## GaCdAgTe3 (I-42d)
r2SCAN+rVV10 results
magnetic moment: 0.0 μB per atom

## Sc3BiS6 (P21/m)
phonons at Γ and the response to a field (r2SCAN) results
static permittivity, as AMSET was given it: 43.8
polar phonon's effective energy: 29 meV

## Sr2Pd2Zn15 (R-3m)
r²SCAN results
formation energy: -0.3 eV per atom

## MnP-type palladium monosilicide (111)
r²SCAN results
work function: 4.8 eV

## Cu3BSe4 (I-42m)
r²SCAN results
magnetic moment: 0.0 μB per atom

## strontium cerium oxide (001) (Pnma)
GGA-PBEsol results
surface energy: 0.9 J/m²

## SnHf2N MAX phase
r²SCAN results
shear modulus: 84 GPa
Young's modulus: 216 GPa

## BiAl2As (I-42d)
r2SCAN+rVV10 results
density: 5.23 g/cm³
energy above competing phases: 44 meV/atom
cohesive energy: 3.53 eV/atom

## RuLiO2 (C2/m)
r²SCAN results
largest atomic moment: 0.64 μB
magnetisation: 0.00 T
lead of parallel spins over the best other order: -1 meV per magnetic atom

## NOCl (P21/c)
HSE results
theoretical least direct gap: 2.77 eV

## Ti3O (P-31c)
GGA-PBEsol results
phonon-limited resistivity at 300 K: 126 μΩ cm

## Cu2Al3 (P-3m1)
G₀W₀@r2SCAN results
lifetime of electrons at 2 eV by G0W0: 11.7 fs
inelastic mean free path of electrons at 2 eV by G0W0: 14.0 nm
inelastic mean free path of electrons at 5 eV by G0W0: 3.4 nm
lifetime of holes at 2 eV by G0W0: 16.8 fs
inelastic mean free path of holes at 2 eV by G0W0: 15.3 nm

## Ti2MgN3 (Immm), spin-orbit: if heavy
phonons alone in r2SCAN, at 300 K results
phonon-limited resistivity at 300 K: 26.29 μΩ cm
mean free path of electrons at 300 K in r2SCAN, with any correction for spin-orbit coupling: 5.5 nm

## Cu2La3 (R-3)
r²SCAN results
remark: the magnetic order is undecided
magnetic moment: 0.1 μB per atom

## β-indium(II) selenide (P63/mmc)
r2SCAN's bands fitted to HSE06's (with spin-orbit coupling) results
band gap of the bands used, in HSE06 with spin-orbit coupling: 1.19 eV

## lithium scandium oxide (I41/amd)
Boltzmann equation in r2SCAN results
share of the lattice thermal conductivity that is tunnelling between modes at 300 K by the Boltzmann equation in r2SCAN: 11.59 %
ratio of the best direction's lattice thermal conductivity to the worst's at 300 K by the Boltzmann equation in r2SCAN: 1.05
lattice thermal conductivity in its worst direction at 300 K by the Boltzmann equation in r2SCAN: 5.65 W/(m K)
mean width of the phonons, as a share of their frequency, in r2SCAN at 300 K: 6.3 %
mean lattice thermal conductivity in r2SCAN at 300 K: 5.82 W/(m K)